Relaxed structures from a DFT study of the reaction O-H* + O-Si(OH)3* → (O)2Si(OH)2* + H2O (condensation; following O-H* + SiCl4 → O-SiCl3* + HCl and then O-SiCl3* + H2O → O-SiCl2(OH)* + HCl and then O-SiCl2(OH)* + H2O → O-SiCl(OH)2* + HCl and then O-SiCl(OH)2* + H2O → O-Si(OH)3* + HCl; the grafted Si is bonded to one O of the surface) on hydroxylated α-Al2O3(0001), with 15.3 bridging OH per nm²

They can include metastable forms, forms that only their symmetry keeps from distorting, and reference structures, such as a clean host or a free molecule. Many lattices were held, and may come from another functional. Learned potentials proposed many of the starting structures, and made any amorphous part.

A slab (49 Al, 1 Cl, 22 H, 86 O and 1 Si atoms), relaxed in r2SCAN+rVV10 with the first 35 atoms held:
159
Lattice="12.5758 0 0 -6.2879 10.891 0 0 0 22.5" pbc="T T F"
Al 0.001 0 6
Al 8.085 1.556 6
Al 3.594 3.112 6
Al -0.897 4.668 6
Al 7.187 6.224 6
Al 2.696 7.78 6
Al -1.796 9.335 6
O 11.002 0.59 6.137
O 1.299 1.069 6.137
O 3.871 1.453 6.137
O 6.511 2.146 6.137
O 9.383 2.625 6.137
O -0.621 3.009 6.137
O 2.019 3.702 6.137
O 4.892 4.181 6.137
O 7.464 4.565 6.137
O -2.472 5.258 6.137
O 0.401 5.737 6.137
O 2.972 6.121 6.137
O 5.612 6.814 6.137
O -4.091 7.293 6.137
O -1.519 7.677 6.137
O 1.121 8.369 6.137
O 3.994 8.848 6.137
O 6.565 9.233 6.137
O -3.37 9.925 6.137
O -0.498 10.404 6.137
O 2.074 10.788 6.137
Al 5.39 1.038 7.002
Al 0.899 2.594 7.002
Al 8.984 4.149 7.002
Al 4.492 5.705 7.002
Al 0.001 7.261 7.002
Al -4.49 8.817 7.002
Al 3.594 10.373 7.002
Al 2.695 0.519 7.278
Al 10.78 2.075 7.279
Al 6.29 3.631 7.277
Al 1.797 5.187 7.28
Al -2.694 6.742 7.279
Al 5.391 8.299 7.28
Al 0.898 9.855 7.277
O 4.277 0.066 8.277
O 6.789 0.559 8.276
O 9.599 0.931 8.278
O -0.214 1.623 8.279
O 2.297 2.117 8.276
O 5.107 2.488 8.275
O 7.87 3.177 8.277
O 10.382 3.669 8.273
O 0.617 4.046 8.28
O 3.375 4.737 8.283
O 5.887 5.226 8.273
O 8.699 5.599 8.274
O -1.109 6.289 8.28
O 1.399 6.784 8.281
O 4.204 7.152 8.284
O 6.97 7.846 8.276
O -3.093 8.338 8.273
O -0.279 8.711 8.278
O 2.478 9.403 8.278
O 4.991 9.895 8.276
O -4.774 10.268 8.276
Al 3.596 3.111 9.144
Al -0.898 4.664 9.15
Al 7.186 6.221 9.148
Al 2.693 7.785 9.148
Al -1.795 9.333 9.147
Al 0.003 0 9.152
Al 8.087 1.555 9.15
Al 5.391 1.036 9.605
Al 0.899 2.594 9.61
Al 8.981 4.148 9.605
Al 4.487 5.706 9.609
Al -0.001 7.263 9.611
Al -4.494 8.818 9.605
Al 3.594 10.375 9.606
O 8.362 0.119 10.464
O 11.188 0.479 10.464
O 1.114 0.964 10.463
O 3.869 1.673 10.455
O 6.7 2.032 10.459
O 9.2 2.518 10.462
O -0.619 3.237 10.459
O 2.208 3.589 10.471
O 4.707 4.072 10.458
O 7.462 4.787 10.455
O -2.284 5.141 10.451
O 0.225 5.639 10.477
O 2.952 6.339 10.485
O 5.799 6.699 10.455
O 8.297 7.185 10.454
O -1.524 7.902 10.451
O 1.309 8.26 10.478
O 3.807 8.74 10.456
O 6.564 9.459 10.457
O -3.186 9.812 10.459
O -0.684 10.298 10.458
Al 2.695 0.513 11.385
Al 10.787 2.076 11.387
Al 6.298 3.628 11.381
Al 1.794 5.178 11.401
Al -2.702 6.737 11.372
Al 5.402 8.297 11.387
Al 0.893 9.86 11.387
Al 12.555 0.019 11.723
Al 8.07 1.58 11.718
Al 3.587 3.108 11.701
Al -0.918 4.688 11.717
Al 7.163 6.242 11.716
Al 2.692 7.797 11.708
Al -1.823 9.351 11.712
O 4.242 7.319 12.524
O 6.937 0.447 12.595
H 4.825 0.596 12.636
O 9.609 1.099 12.563
O -0.421 1.543 12.621
O 2.452 2.007 12.606
H 0.338 2.151 12.648
O 5.124 2.646 12.552
O 7.663 3.098 12.62
O -2.04 3.557 12.601
H 8.413 3.72 12.648
O 0.63 4.245 12.569
O 3.217 4.649 12.607
O 6.031 5.109 12.593
H 3.98 5.262 12.587
O 8.702 5.76 12.552
O -1.344 6.211 12.585
H -0.631 6.867 12.626
O 6.773 7.766 12.613
O -2.943 8.22 12.598
H 7.534 8.373 12.642
O -0.272 8.887 12.554
O 2.308 9.342 12.625
O 5.139 9.778 12.599
H 3.052 9.975 12.592
O -4.764 10.439 12.559
O -2.22 10.875 12.615
O 1.601 6.717 12.739
H 2.83 1.713 13.44
H -1.669 3.294 13.448
H 6.397 4.843 13.441
H -2.568 7.941 13.44
H 5.494 9.484 13.443
H 7.273 0.189 13.457
H 9.782 1.344 13.473
H 5.308 2.864 13.466
H 0.787 4.396 13.508
H 8.888 6 13.461
H 4.352 7.479 13.466
H -0.183 9.089 13.488
H -4.593 10.658 13.475
H 2.645 4.808 14.189
H 2.655 8.635 14.312
Si 1.701 6.708 14.364
O 2.078 5.222 14.892
O 2.757 7.841 14.878
Cl -0.087 7.167 15.294

A slab (49 Al, 23 H, 87 O and 1 Si atoms), relaxed in r2SCAN+rVV10 with the first 35 atoms held:
160
Lattice="12.5758 0 0 -6.2879 10.891 0 0 0 22.5" pbc="T T F"
Al 0.001 0 6
Al 8.085 1.556 6
Al 3.594 3.112 6
Al -0.897 4.668 6
Al 7.187 6.224 6
Al 2.696 7.78 6
Al -1.796 9.335 6
O 11.002 0.59 6.137
O 1.299 1.069 6.137
O 3.871 1.453 6.137
O 6.511 2.146 6.137
O 9.383 2.625 6.137
O -0.621 3.009 6.137
O 2.019 3.702 6.137
O 4.892 4.181 6.137
O 7.464 4.565 6.137
O -2.472 5.258 6.137
O 0.401 5.737 6.137
O 2.972 6.121 6.137
O 5.612 6.814 6.137
O -4.091 7.293 6.137
O -1.519 7.677 6.137
O 1.121 8.369 6.137
O 3.994 8.848 6.137
O 6.565 9.233 6.137
O -3.37 9.925 6.137
O -0.498 10.404 6.137
O 2.074 10.788 6.137
Al 5.39 1.038 7.002
Al 0.899 2.594 7.002
Al 8.984 4.149 7.002
Al 4.492 5.705 7.002
Al 0.001 7.261 7.002
Al -4.49 8.817 7.002
Al 3.594 10.373 7.002
Al 2.695 0.519 7.279
Al 10.78 2.074 7.279
Al 6.289 3.631 7.278
Al 1.797 5.187 7.279
Al -2.695 6.742 7.278
Al 5.391 8.299 7.28
Al 0.899 9.855 7.278
O 4.277 0.066 8.277
O 6.788 0.558 8.277
O 9.598 0.932 8.278
O -0.214 1.624 8.279
O 2.297 2.116 8.276
O 5.108 2.487 8.276
O 7.87 3.178 8.279
O 10.381 3.671 8.276
O 0.617 4.046 8.28
O 3.377 4.736 8.281
O 5.889 5.226 8.274
O 8.7 5.599 8.277
O -1.111 6.288 8.28
O 1.398 6.783 8.279
O 4.205 7.153 8.281
O 6.969 7.847 8.278
O -3.095 8.338 8.274
O -0.282 8.71 8.277
O 2.479 9.403 8.277
O 4.991 9.895 8.276
O -4.775 10.268 8.276
Al 3.596 3.111 9.145
Al -0.897 4.665 9.148
Al 7.185 6.222 9.148
Al 2.694 7.783 9.147
Al -1.798 9.332 9.146
Al 0.001 0.001 9.152
Al 8.087 1.554 9.152
Al 5.39 1.035 9.606
Al 0.9 2.596 9.61
Al 8.981 4.148 9.607
Al 4.487 5.705 9.609
Al 0 7.263 9.606
Al -4.498 8.82 9.605
Al 3.593 10.373 9.607
O 8.362 0.119 10.464
O 11.187 0.479 10.464
O 1.113 0.965 10.462
O 3.869 1.673 10.455
O 6.7 2.031 10.46
O 9.199 2.519 10.464
O -0.624 3.236 10.456
O 2.21 3.591 10.468
O 4.711 4.071 10.457
O 7.463 4.789 10.459
O -2.287 5.144 10.464
O 0.218 5.638 10.477
O 2.958 6.337 10.474
O 5.797 6.7 10.459
O 8.294 7.186 10.455
O -1.528 7.895 10.453
O 1.31 8.26 10.466
O 3.808 8.739 10.458
O 6.562 9.459 10.46
O -3.187 9.813 10.458
O -0.685 10.292 10.459
Al 2.694 0.514 11.386
Al 10.783 2.076 11.387
Al 6.297 3.626 11.384
Al 1.799 5.184 11.41
Al -2.712 6.739 11.372
Al 5.397 8.298 11.395
Al 0.897 9.856 11.387
Al 12.553 0.02 11.722
Al 8.067 1.575 11.722
Al 3.587 3.111 11.702
Al -0.912 4.681 11.713
Al 7.159 6.242 11.715
Al 2.69 7.787 11.706
Al -1.821 9.357 11.711
H -0.604 6.897 12.471
O 4.235 7.324 12.538
O -0.274 8.875 12.539
O 6.932 0.442 12.588
H 4.823 0.595 12.643
O 9.609 1.103 12.564
O -0.422 1.547 12.618
O 2.451 2.006 12.604
H 0.337 2.155 12.641
O 5.123 2.647 12.555
O 7.663 3.096 12.623
O -2.035 3.566 12.613
O 0.628 4.23 12.561
O 3.219 4.643 12.611
O 6.036 5.108 12.597
H 3.973 5.264 12.601
O 8.705 5.771 12.563
O -1.308 6.234 12.6
O 6.773 7.767 12.615
O -2.951 8.226 12.588
H 7.527 8.381 12.636
O 2.299 9.331 12.621
O 5.136 9.782 12.6
H 3.05 9.956 12.603
O -4.768 10.44 12.562
O -2.223 10.874 12.616
H 8.416 3.711 12.655
O 1.601 6.688 12.682
H 2.828 1.718 13.441
H -1.643 3.275 13.441
H 6.405 4.84 13.443
H 5.484 9.494 13.449
H 7.237 0.178 13.459
H 9.777 1.343 13.476
H 5.291 2.886 13.468
H 0.822 4.361 13.5
H 8.84 6.046 13.471
H 4.323 7.483 13.482
H -2.62 7.996 13.46
H -0.151 8.922 13.491
H -4.604 10.678 13.475
H 2.591 4.822 14.235
H -0.658 6.602 14.348
Si 1.536 6.694 14.324
H 2.51 8.616 14.339
O 1.935 5.205 14.864
O 0.034 7.065 14.853
O 2.559 7.823 14.908

A slab (49 Al, 23 H, 87 O and 1 Si atoms), relaxed in r2SCAN+rVV10 with the first 35 atoms held:
160
Lattice="12.5758 0 0 -6.2879 10.891 0 0 0 22.5" pbc="T T F"
Al 0.001 0 6
Al 8.085 1.556 6
Al 3.594 3.112 6
Al -0.897 4.668 6
Al 7.187 6.224 6
Al 2.696 7.78 6
Al -1.796 9.335 6
O 11.002 0.59 6.137
O 1.299 1.069 6.137
O 3.871 1.453 6.137
O 6.511 2.146 6.137
O 9.383 2.625 6.137
O -0.621 3.009 6.137
O 2.019 3.702 6.137
O 4.892 4.181 6.137
O 7.464 4.565 6.137
O -2.472 5.258 6.137
O 0.401 5.737 6.137
O 2.972 6.121 6.137
O 5.612 6.814 6.137
O -4.091 7.293 6.137
O -1.519 7.677 6.137
O 1.121 8.369 6.137
O 3.994 8.848 6.137
O 6.565 9.233 6.137
O -3.37 9.925 6.137
O -0.498 10.404 6.137
O 2.074 10.788 6.137
Al 5.39 1.038 7.002
Al 0.899 2.594 7.002
Al 8.984 4.149 7.002
Al 4.492 5.705 7.002
Al 0.001 7.261 7.002
Al -4.49 8.817 7.002
Al 3.594 10.373 7.002
Al 2.695 0.519 7.279
Al 10.78 2.075 7.279
Al 6.289 3.631 7.279
Al 1.796 5.187 7.28
Al -2.694 6.742 7.279
Al 5.391 8.299 7.28
Al 0.898 9.855 7.278
O 4.276 0.066 8.279
O 6.788 0.558 8.277
O 9.598 0.931 8.279
O -0.214 1.624 8.279
O 2.297 2.117 8.278
O 5.107 2.487 8.277
O 7.87 3.177 8.278
O 10.381 3.669 8.274
O 0.618 4.046 8.28
O 3.376 4.736 8.283
O 5.887 5.225 8.274
O 8.699 5.598 8.274
O -1.11 6.288 8.279
O 1.399 6.783 8.279
O 4.204 7.153 8.282
O 6.969 7.846 8.277
O -3.094 8.338 8.273
O -0.281 8.711 8.277
O 2.479 9.404 8.276
O 4.991 9.895 8.276
O -4.774 10.268 8.276
Al 3.596 3.111 9.147
Al -0.898 4.665 9.149
Al 7.186 6.221 9.147
Al 2.692 7.784 9.143
Al -1.796 9.331 9.149
Al 0.003 0 9.151
Al 8.086 1.554 9.151
Al 5.389 1.034 9.607
Al 0.899 2.596 9.61
Al 8.98 4.147 9.605
Al 4.486 5.706 9.61
Al -0.001 7.264 9.611
Al -4.494 8.817 9.605
Al 3.594 10.376 9.605
O -1.528 7.899 10.448
O 8.362 0.118 10.465
O 11.188 0.478 10.465
O 1.113 0.965 10.463
O 3.869 1.675 10.457
O 6.698 2.031 10.461
O 9.198 2.517 10.463
O -0.621 3.236 10.458
O 2.207 3.591 10.474
O 4.705 4.073 10.462
O 7.461 4.786 10.456
O -2.286 5.14 10.452
O 0.222 5.64 10.477
O 2.954 6.338 10.479
O 5.8 6.699 10.454
O 8.296 7.185 10.454
O 1.314 8.263 10.467
O 3.81 8.742 10.453
O 6.565 9.459 10.457
O -3.187 9.811 10.462
O -0.686 10.294 10.462
Al 2.695 0.513 11.385
Al 10.785 2.075 11.386
Al 6.295 3.626 11.382
Al 1.793 5.184 11.406
Al -2.702 6.736 11.371
Al 5.404 8.298 11.385
Al 0.894 9.856 11.389
Al 12.555 0.02 11.722
Al 8.068 1.576 11.72
Al 3.582 3.114 11.707
Al -0.92 4.688 11.716
Al 7.162 6.241 11.714
Al 2.698 7.799 11.697
Al -1.822 9.349 11.717
O 4.246 7.318 12.515
O -0.272 8.88 12.54
O 6.934 0.445 12.592
H 4.827 0.59 12.64
O 9.609 1.097 12.564
O -0.421 1.544 12.622
O 2.451 2.004 12.609
H 0.338 2.153 12.647
O 5.12 2.649 12.557
O 7.663 3.096 12.623
O -2.041 3.554 12.603
H 8.413 3.717 12.646
O 0.624 4.246 12.569
O 3.207 4.648 12.624
O 6.034 5.108 12.598
H 3.966 5.263 12.606
O 8.7 5.758 12.551
O -1.349 6.206 12.597
H -0.634 6.86 12.634
O 6.776 7.766 12.613
O -2.942 8.217 12.603
H 7.538 8.371 12.64
O 2.306 9.334 12.627
O 5.142 9.778 12.602
H 3.048 9.97 12.6
O -4.765 10.437 12.56
O -2.222 10.875 12.618
O 1.604 6.72 12.707
H 2.842 1.705 13.435
H -1.653 3.283 13.44
H 6.418 4.836 13.436
H -2.555 7.928 13.435
H 5.511 9.473 13.436
H 7.254 0.168 13.453
H 9.779 1.355 13.471
H 5.297 2.891 13.467
H 0.772 4.426 13.506
H 8.886 6.006 13.458
H 4.348 7.459 13.461
H -0.141 8.904 13.491
H -4.595 10.669 13.473
H 2.566 4.812 14.271
Si 1.657 6.747 14.328
H 2.73 8.609 14.38
O 1.945 5.248 14.904
O 0.199 7.274 14.887
O 2.807 7.778 14.887
H 0.141 7.338 15.844

A slab (49 Al, 23 H, 87 O and 1 Si atoms), relaxed in r2SCAN+rVV10 with the first 35 atoms held:
160
Lattice="12.5758 0 0 -6.2879 10.891 0 0 0 22.5" pbc="T T F"
Al 0.001 0 6
Al 8.085 1.556 6
Al 3.594 3.112 6
Al -0.897 4.668 6
Al 7.187 6.224 6
Al 2.696 7.78 6
Al -1.796 9.335 6
O 11.002 0.59 6.137
O 1.299 1.069 6.137
O 3.871 1.453 6.137
O 6.511 2.146 6.137
O 9.383 2.625 6.137
O -0.621 3.009 6.137
O 2.019 3.702 6.137
O 4.892 4.181 6.137
O 7.464 4.565 6.137
O -2.472 5.258 6.137
O 0.401 5.737 6.137
O 2.972 6.121 6.137
O 5.612 6.814 6.137
O -4.091 7.293 6.137
O -1.519 7.677 6.137
O 1.121 8.369 6.137
O 3.994 8.848 6.137
O 6.565 9.233 6.137
O -3.37 9.925 6.137
O -0.498 10.404 6.137
O 2.074 10.788 6.137
Al 5.39 1.038 7.002
Al 0.899 2.594 7.002
Al 8.984 4.149 7.002
Al 4.492 5.705 7.002
Al 0.001 7.261 7.002
Al -4.49 8.817 7.002
Al 3.594 10.373 7.002
Al 2.695 0.519 7.278
Al 10.78 2.075 7.279
Al 6.289 3.631 7.279
Al 1.798 5.187 7.279
Al -2.695 6.742 7.279
Al 5.391 8.299 7.28
Al 0.898 9.855 7.278
O 4.276 0.065 8.276
O 6.788 0.558 8.277
O 9.598 0.932 8.278
O -0.215 1.624 8.278
O 2.297 2.115 8.273
O 5.107 2.486 8.275
O 7.87 3.179 8.279
O 10.38 3.672 8.277
O 0.616 4.047 8.277
O 3.377 4.737 8.279
O 5.889 5.226 8.274
O 8.701 5.6 8.279
O -1.111 6.288 8.281
O 1.397 6.783 8.279
O 4.206 7.154 8.281
O 6.97 7.847 8.277
O -3.093 8.337 8.274
O -0.281 8.709 8.279
O 2.479 9.403 8.279
O 4.99 9.895 8.277
O -4.774 10.267 8.276
Al 3.594 3.111 9.147
Al -0.895 4.665 9.147
Al 7.183 6.222 9.148
Al 2.694 7.78 9.146
Al -1.797 9.332 9.146
Al 0.002 0 9.151
Al 8.086 1.556 9.151
Al 5.388 1.037 9.605
Al 0.899 2.594 9.607
Al 8.98 4.151 9.607
Al 4.486 5.705 9.614
Al 0.002 7.262 9.608
Al -4.496 8.819 9.605
Al 3.594 10.374 9.607
O 8.362 0.121 10.463
O 11.186 0.481 10.463
O 1.112 0.963 10.459
O 3.87 1.672 10.455
O 6.698 2.033 10.461
O 9.198 2.522 10.465
O -0.625 3.238 10.452
O 2.206 3.586 10.456
O 4.71 4.07 10.453
O 7.463 4.789 10.462
O -2.285 5.148 10.469
O 0.223 5.643 10.484
O 2.953 6.34 10.472
O 5.801 6.701 10.457
O 8.295 7.187 10.457
O -1.526 7.892 10.458
O 1.313 8.259 10.471
O 3.81 8.739 10.46
O 6.564 9.459 10.458
O -3.186 9.811 10.459
O -0.686 10.293 10.455
Al 2.695 0.514 11.385
Al 10.783 2.078 11.384
Al 6.288 3.628 11.385
Al 1.811 5.17 11.419
Al -2.712 6.74 11.375
Al 5.404 8.303 11.394
Al 0.894 9.857 11.377
Al 12.556 0.025 11.721
Al 8.065 1.578 11.72
Al 3.576 3.118 11.707
Al -0.909 4.686 11.707
Al 7.159 6.242 11.714
Al 2.702 7.787 11.703
Al -1.82 9.357 11.713
H -0.617 6.913 12.507
O 4.243 7.342 12.527
O -0.276 8.871 12.537
O 6.925 0.443 12.579
H 4.818 0.6 12.643
O 9.607 1.109 12.566
O -0.42 1.552 12.617
O 2.441 1.993 12.59
H 0.339 2.163 12.636
O 5.114 2.653 12.562
O 7.66 3.097 12.625
O -2.031 3.569 12.615
O 0.625 4.223 12.555
O 3.17 4.624 12.6
O 6.036 5.112 12.605
O 8.705 5.77 12.565
O -1.303 6.23 12.628
O 6.775 7.767 12.619
O -2.946 8.222 12.594
H 7.529 8.383 12.64
O 2.306 9.339 12.611
O 5.136 9.791 12.593
H 3.066 9.954 12.617
O -4.768 10.433 12.56
O -2.222 10.873 12.618
H 8.413 3.713 12.654
H 3.913 5.243 12.682
O 1.635 6.698 12.72
H 2.81 1.734 13.44
H -1.622 3.266 13.431
H 6.421 4.83 13.439
H 5.469 9.486 13.441
H 7.19 0.213 13.472
H 9.769 1.366 13.474
H 5.252 2.935 13.467
H 0.764 4.419 13.488
H 8.84 6.055 13.47
H 4.397 7.277 13.471
H -2.592 7.976 13.452
H -0.1 8.953 13.482
H -4.599 10.684 13.469
H 1.748 8.907 14.154
H -0.48 5.928 14.347
Si 1.534 6.787 14.336
O 1.245 8.337 14.793
O 0.329 5.829 14.887
O 2.945 6.296 15.022
H 3.014 6.494 15.96

A slab (49 Al, 23 H, 87 O and 1 Si atoms), relaxed in r2SCAN+rVV10 with the first 35 atoms held:
160
Lattice="12.5758 0 0 -6.2879 10.891 0 0 0 22.5" pbc="T T F"
Al 0.001 0 6
Al 8.085 1.556 6
Al 3.594 3.112 6
Al -0.897 4.668 6
Al 7.187 6.224 6
Al 2.696 7.78 6
Al -1.796 9.335 6
O 11.002 0.59 6.137
O 1.299 1.069 6.137
O 3.871 1.453 6.137
O 6.511 2.146 6.137
O 9.383 2.625 6.137
O -0.621 3.009 6.137
O 2.019 3.702 6.137
O 4.892 4.181 6.137
O 7.464 4.565 6.137
O -2.472 5.258 6.137
O 0.401 5.737 6.137
O 2.972 6.121 6.137
O 5.612 6.814 6.137
O -4.091 7.293 6.137
O -1.519 7.677 6.137
O 1.121 8.369 6.137
O 3.994 8.848 6.137
O 6.565 9.233 6.137
O -3.37 9.925 6.137
O -0.498 10.404 6.137
O 2.074 10.788 6.137
Al 5.39 1.038 7.002
Al 0.899 2.594 7.002
Al 8.984 4.149 7.002
Al 4.492 5.705 7.002
Al 0.001 7.261 7.002
Al -4.49 8.817 7.002
Al 3.594 10.373 7.002
Al 2.695 0.519 7.279
Al 10.78 2.074 7.279
Al 6.289 3.631 7.278
Al 1.798 5.187 7.279
Al -2.695 6.742 7.278
Al 5.391 8.299 7.28
Al 0.899 9.855 7.278
O 4.277 0.066 8.277
O 6.788 0.558 8.277
O 9.598 0.932 8.278
O -0.214 1.624 8.279
O 2.297 2.116 8.276
O 5.108 2.487 8.275
O 7.87 3.177 8.279
O 10.381 3.671 8.275
O 0.617 4.046 8.28
O 3.377 4.736 8.28
O 5.889 5.226 8.274
O 8.7 5.599 8.277
O -1.111 6.288 8.28
O 1.398 6.783 8.279
O 4.205 7.153 8.281
O 6.969 7.847 8.277
O -3.094 8.338 8.274
O -0.282 8.71 8.277
O 2.479 9.403 8.277
O 4.991 9.895 8.276
O -4.775 10.268 8.276
Al 3.596 3.111 9.145
Al -0.897 4.665 9.148
Al 7.185 6.222 9.148
Al 2.694 7.782 9.147
Al -1.797 9.332 9.147
Al 0.001 0.001 9.152
Al 8.087 1.554 9.152
Al 5.391 1.035 9.606
Al 0.9 2.596 9.61
Al 8.981 4.148 9.606
Al 4.487 5.705 9.609
Al 0 7.263 9.606
Al -4.497 8.82 9.605
Al 3.593 10.373 9.607
O 8.363 0.119 10.464
O 11.187 0.479 10.464
O 1.113 0.965 10.463
O 3.869 1.673 10.455
O 6.7 2.031 10.46
O 9.199 2.519 10.464
O -0.623 3.236 10.456
O 2.21 3.591 10.469
O 4.71 4.071 10.457
O 7.463 4.789 10.459
O -2.286 5.144 10.464
O 0.219 5.638 10.477
O 2.959 6.337 10.474
O 5.797 6.7 10.459
O 8.294 7.186 10.455
O -1.528 7.894 10.453
O 1.311 8.26 10.466
O 3.808 8.739 10.458
O 6.563 9.459 10.46
O -3.187 9.813 10.458
O -0.685 10.292 10.459
Al 2.694 0.515 11.386
Al 10.783 2.076 11.386
Al 6.297 3.626 11.383
Al 1.799 5.184 11.41
Al -2.712 6.739 11.372
Al 5.398 8.298 11.394
Al 0.897 9.856 11.387
Al 12.553 0.021 11.722
Al 8.067 1.575 11.722
Al 3.587 3.112 11.703
Al -0.912 4.681 11.713
Al 7.159 6.242 11.715
Al 2.69 7.787 11.705
Al -1.821 9.357 11.712
H -0.604 6.897 12.468
O 4.235 7.324 12.537
O -0.274 8.875 12.538
O 6.931 0.442 12.588
H 4.824 0.594 12.642
O 9.61 1.103 12.563
O -0.423 1.547 12.619
O 2.452 2.006 12.605
H 0.336 2.156 12.642
O 5.124 2.646 12.553
O 7.663 3.096 12.622
O -2.036 3.566 12.612
O 0.628 4.23 12.561
O 3.218 4.643 12.612
O 6.036 5.108 12.597
H 3.972 5.265 12.602
O 8.705 5.771 12.563
O -1.308 6.234 12.6
O 6.773 7.767 12.615
O -2.951 8.226 12.588
H 7.527 8.381 12.636
O 2.299 9.331 12.621
O 5.137 9.782 12.6
H 3.049 9.957 12.603
O -4.768 10.441 12.562
O -2.222 10.875 12.617
H 8.416 3.711 12.655
O 1.601 6.689 12.682
H 2.831 1.717 13.44
H -1.646 3.275 13.442
H 6.402 4.839 13.443
H 5.486 9.492 13.448
H 7.235 0.177 13.459
H 9.779 1.339 13.476
H 5.298 2.875 13.467
H 0.82 4.363 13.5
H 8.84 6.045 13.471
H 4.324 7.484 13.481
H -2.622 7.996 13.461
H -0.15 8.914 13.491
H -4.604 10.68 13.475
H 2.586 4.822 14.24
H -0.659 6.607 14.342
Si 1.534 6.695 14.323
H 2.513 8.616 14.342
O 0.032 7.069 14.849
O 1.929 5.207 14.867
O 2.558 7.823 14.91

A slab (49 Al, 23 H, 87 O and 1 Si atoms), relaxed in r2SCAN+rVV10 with the first 35 atoms held:
160
Lattice="12.5758 0 0 -6.2879 10.891 0 0 0 22.5" pbc="T T F"
Al 0.001 0 6
Al 8.085 1.556 6
Al 3.594 3.112 6
Al -0.897 4.668 6
Al 7.187 6.224 6
Al 2.696 7.78 6
Al -1.796 9.335 6
O 11.002 0.59 6.137
O 1.299 1.069 6.137
O 3.871 1.453 6.137
O 6.511 2.146 6.137
O 9.383 2.625 6.137
O -0.621 3.009 6.137
O 2.019 3.702 6.137
O 4.892 4.181 6.137
O 7.464 4.565 6.137
O -2.472 5.258 6.137
O 0.401 5.737 6.137
O 2.972 6.121 6.137
O 5.612 6.814 6.137
O -4.091 7.293 6.137
O -1.519 7.677 6.137
O 1.121 8.369 6.137
O 3.994 8.848 6.137
O 6.565 9.233 6.137
O -3.37 9.925 6.137
O -0.498 10.404 6.137
O 2.074 10.788 6.137
Al 5.39 1.038 7.002
Al 0.899 2.594 7.002
Al 8.984 4.149 7.002
Al 4.492 5.705 7.002
Al 0.001 7.261 7.002
Al -4.49 8.817 7.002
Al 3.594 10.373 7.002
Al 2.695 0.519 7.278
Al 10.78 2.075 7.279
Al 6.289 3.631 7.278
Al 1.797 5.187 7.28
Al -2.694 6.742 7.279
Al 5.391 8.299 7.28
Al 0.898 9.855 7.278
O 4.277 0.065 8.278
O 6.789 0.558 8.277
O 9.598 0.931 8.279
O -0.215 1.623 8.278
O 2.296 2.116 8.275
O 5.107 2.487 8.276
O 7.87 3.178 8.278
O 10.381 3.67 8.275
O 0.616 4.046 8.279
O 3.376 4.736 8.281
O 5.888 5.226 8.273
O 8.699 5.599 8.276
O -1.11 6.289 8.281
O 1.398 6.785 8.279
O 4.205 7.154 8.282
O 6.971 7.847 8.275
O -3.093 8.338 8.273
O -0.279 8.711 8.279
O 2.477 9.403 8.28
O 4.99 9.895 8.277
O -4.774 10.268 8.275
Al 3.594 3.111 9.148
Al 7.184 6.222 9.146
Al 2.693 7.781 9.144
Al -1.795 9.331 9.147
Al 0.003 0.001 9.151
Al 8.086 1.556 9.15
Al -0.896 4.665 9.15
Al 5.389 1.036 9.605
Al 0.897 2.595 9.608
Al 8.981 4.15 9.606
Al 4.485 5.706 9.614
Al 0.001 7.261 9.611
Al -4.494 8.818 9.603
Al 3.594 10.376 9.607
O 8.361 0.119 10.467
O 11.187 0.482 10.465
O 1.112 0.964 10.46
O 3.871 1.672 10.456
O 6.698 2.033 10.46
O 9.197 2.52 10.463
O -0.622 3.239 10.456
O 2.203 3.583 10.466
O 4.706 4.072 10.458
O 7.461 4.787 10.459
O -2.284 5.146 10.456
O 0.227 5.645 10.483
O 2.947 6.336 10.474
O 5.805 6.702 10.451
O 8.298 7.186 10.454
O -1.526 7.9 10.451
O 1.311 8.257 10.48
O 3.808 8.741 10.458
O 6.566 9.462 10.455
O -3.185 9.812 10.459
O -0.685 10.295 10.46
Al 2.696 0.512 11.381
Al 10.784 2.08 11.386
Al 6.289 3.629 11.381
Al 1.805 5.163 11.421
Al -2.702 6.739 11.372
Al 5.409 8.308 11.385
Al 0.892 9.858 11.382
Al -0.018 0.029 11.723
Al 8.066 1.58 11.718
Al 3.575 3.113 11.71
Al -0.916 4.696 11.715
Al 7.163 6.245 11.712
Al 2.704 7.787 11.697
Al -1.822 9.351 11.713
O 4.253 7.359 12.503
O -0.276 8.871 12.547
O 6.927 0.446 12.585
H 4.825 0.595 12.637
O 9.604 1.106 12.568
O -0.419 1.554 12.621
O 2.447 1.988 12.598
H 0.333 2.172 12.648
O 5.117 2.653 12.561
O 7.659 3.1 12.623
O -2.042 3.564 12.603
H 8.411 3.718 12.644
O 0.616 4.243 12.573
O 3.177 4.624 12.615
O 6.03 5.118 12.602
H 3.943 5.22 12.65
O 8.703 5.762 12.553
O -1.334 6.223 12.606
H -0.621 6.883 12.595
O 6.778 7.77 12.616
O -2.949 8.222 12.597
H 7.54 8.376 12.641
O 2.299 9.332 12.625
O 5.139 9.794 12.594
H 3.061 9.945 12.634
O -4.765 10.433 12.558
O -2.219 10.872 12.618
O 1.659 6.692 12.752
H 2.84 1.702 13.427
H -1.641 3.294 13.434
H 6.417 4.837 13.436
H 4.423 7.165 13.425
H -2.573 7.938 13.435
H 5.482 9.465 13.428
H 7.214 0.216 13.471
H 9.77 1.382 13.471
H 5.264 2.931 13.466
H 0.704 4.523 13.493
H 8.885 6.007 13.461
H -0.138 8.978 13.493
H -4.594 10.681 13.467
H 1.728 8.892 14.168
Si 1.746 6.785 14.36
O 1.321 8.29 14.848
O 0.742 5.655 15.004
O 3.257 6.505 14.988
H 3.481 7.159 15.657
H 1.06 5.265 15.822
